Simulation summary

| crystal | symmetry | method | net moment [μB/atom] |
|---|---|---|---|
| In$_{2}$Ga$_{3}$O$_{7}$ (indium gallium oxide) | P2$_{1}$/m | r2SCAN | 0.00 |
| Fe$_{8}$Co$_{3}$Ni intermetallic | P$\bar{3}$m1 | r2SCAN | 2.37 |
| Ti$_{4}$In$_{2}$B$_{2}$C | R$\bar{3}$m | r2SCAN | 0.00 |
| calcium monocarbide | C2/c | r2SCAN | 0.00 |
| Rb3Au4 | Cmcm | r²SCAN+rVV10 | 0.00 |
| RbSn$_{2}$P$_{2}$ (rubidium tin phosphide) | R$\bar{3}$m | r2SCAN | 0.00 |
| Cu$_{6}$Cr$_{3}$RhMo$_{4}$O$_{24}$ | R$\bar{3}$ | r²SCANh | 0.08 |
| NaInCl$_{2}$ (sodium indium chloride) | R$\bar{3}$m | r²SCAN+rVV10 | 0.00 |